First-principles data

crystal & symmetry & case & theory & remark & result \\
\hline
baddeleyite-type hafnia & - & interstitial copper, net spin 0 μB at charge +1 and 1 μB at charge 0 & HSE06 + one-dimensional multiphonon theory & one charge is never the lowest (negative U); from an extrapolated curve; near or past the s-wave limit, so it only shows fast capture; such values missed their lab check badly, and real capture can be far faster & direct non-radiative multiphonon capture cross-section for electrons at 300 K, defect initially in charge state +1 3.2e-13 cm²; direct non-radiative multiphonon capture cross-section for electrons at 150 K, defect initially in charge state +1 6.3e-13 cm²; direct non-radiative multiphonon capture cross-section for electrons at 450 K, defect initially in charge state +1 2.2e-13 cm²; nonradiative electron capture coefficient at 300 K, direct multiphonon emission, for a center initially in charge state +1 3e-06 cm³/s; apparent activation energy for thermally activated electron capture, from σn(T) near 300 K, capture at charge +1 -0.02 eV \\
4H-silicon carbide & - & fluorine at the carbon position, on the quasi-cubic site of C, net spin 1 μB at charge +2 and 0 μB at charge +1 & HISS + one-dimensional multiphonon theory with HSE06 coupling & one charge is never the lowest (negative U); from an extrapolated curve; such values missed their lab check badly, and real capture can be far faster & direct MPE hole capture cross section at 300 K (initial charge +1) 6.8e-18 cm² \\
beta-Si3N4 & P63/m & Sb on Si's site, net spin 1 μB at charge 0 and 0 μB at charge -1, in a metastable form at charge -1 & r2SCAN + one-dimensional multiphonon theory with HSE06 coupling & one charge is never the lowest (negative U); other routes probably dominate; such values missed their lab check badly, and real capture can be far faster & direct MPE hole capture cross section at 300 K (initial charge -1) 1.6e-20 cm² \\
gallium nitride & - & interstitial molybdenum, net spin 2 μB at charge +2 and 1 μB at charge +1 & r2SCAN + one-dimensional multiphonon theory with HSE06 coupling & the carrier changes its orbital on the way; near or past the s-wave limit, so it only shows fast capture; such values missed their lab check badly, and real capture can be far faster & direct non-radiative multiphonon capture cross-section for electrons at 300 K, defect initially in charge state +2 3.1e-13 cm² \\
silicon & - & defect pair of interstitial oxygen and interstitial carbon, net spin 1 μB at charge +1 and 0 μB at charge 0 & HSE06 + one-dimensional multiphonon theory & other routes probably dominate; such values missed their lab check badly, and real capture can be far faster & direct non-radiative multiphonon capture cross-section for electrons at 300 K, defect initially in charge state +1 4.4e-22 cm²; direct non-radiative multiphonon capture cross-section for electrons at 150 K, defect initially in charge state +1 3.5e-23 cm²; direct non-radiative multiphonon capture cross-section for electrons at 450 K, defect initially in charge state +1 5.6e-21 cm²; nonradiative electron capture coefficient at 300 K, direct multiphonon emission, for a center initially in charge state +1 9.2e-15 cm³/s; apparent activation energy for thermally activated electron capture, from σn(T) near 300 K, capture at charge +1 0.14 eV; direct MPE hole capture cross section at 300 K (initial charge 0) 8.3e-17 cm² \\